Q: What does r2SCAN give for the (001) face of Sn6Au2Mn in Immm, No. 71 (film thickness 21.4 Å)?
A: The density of states N(E) averaged over approximately E_F ± 0.2 eV is 0.433 states/eV per atom, the spin polarization P close to the Fermi level is -10.61 % and the maximum local spin moment is 3.411 μB.

Task: estimate the PBEsol result for a (100)-oriented slab of TiHf2Mg3N6 (roughly 13 angstroms thick, using the ordered phase's crystallographic axes, outermost magnesium atoms replaced by manganese).
Answer: density of states N(E) averaged over approximately E_F ± 0.2 eV 0.267 states/eV per atom, spin polarization P close to the Fermi level -18.01 % and maximum local spin moment 3.348 μB

Task: estimate the r2SCAN result for the (110) face of Zn4Pt5Zr in P4/mmm, No. 123 (film thickness 4.1 Å) (remark: doubtful).
Answer: density of states N(E) averaged over approximately E_F ± 0.2 eV 0.441 states/eV per atom

Task: estimate the PBEsol result for the (101) surface of Ta5Rh4Pd in P4/mmm (5.6 Å film) (remark: doubtful).
Answer: density of states N(E) averaged over approximately E_F ± 0.2 eV 1.061 states/eV per atom

Q: What does optPBE-vdW give for the (101) face of hafnium diantimonide (HfSb2) in I4/mcm, No. 140 (film thickness 4.5 Å)?
A: The density of states N(E) averaged over approximately E_F ± 0.2 eV is 0.746 states/eV per atom.

Q: What does vdW-DF-cx give for the (10-10) face of In3Rh2La3 in P-62m, No. 189 (film thickness 19.8 Å)?
A: The density of states N(E) averaged over approximately E_F ± 0.2 eV is 0.684 states/eV per atom.

Task: estimate the r2SCAN+SOC result for LaN2 in C2/c, No. 15.
Answer: density of states N(E) averaged over approximately E_F ± 0.2 eV 0.515 states/eV per atom

Q: What does HISS give for the (10-10) face of Al3Pd2PtZr3 in P-62m, No. 189 (film thickness 17.9 Å)?
A: The density of states N(E) averaged over approximately E_F ± 0.2 eV is 0.464 states/eV per atom.